DFT results

compound & space group & functional & remark & bulk elastic modulus [GPa] \\
\hline
NaLiMnI3Br & P1 & DFT-HSE06 & - & 7 \\
NaRhS2 & No. 164 & DFT-r2SCAN & - & 75 \\
Ag2Au6Ga2Sb & No. 8 & DFT-r2SCAN & doubtful: it relaxed to a cell whose proportions differ from the given one's by over 8% & 80 \\
Cu3AsTe4 & Pmn21 & DFT-PBEsol & - & 60 \\
Mg3Si2 & No. 96 & DFT-PBEsol & - & 59 \\
VW3 & No. 71 & DFT-r2SCAN & - & 291 \\
hafnium diselenide & No. 166 & PET-MAD-S 1.6+D3(BJ) (machine-learned potential) & - & 34 \\
ScMn3Ni6Cu6 & No. 146 & PET-OMat-S (machine-learned potential) & - & 130 \\
MnAu3 & I4/mmm & DFT-r2SCAN & - & 139 \\
Zr6IrSb2 & No. 189 & DFT-HSE06 & - & 129 \\
CoMnS3 & No. 11 & PET-OMat-S (machine-learned potential) & - & 63 \\
ordered Sr2Al1.5Ga1.5 & No. 38 & PET-OMAD-S (machine-learned potential) & - & 34 \\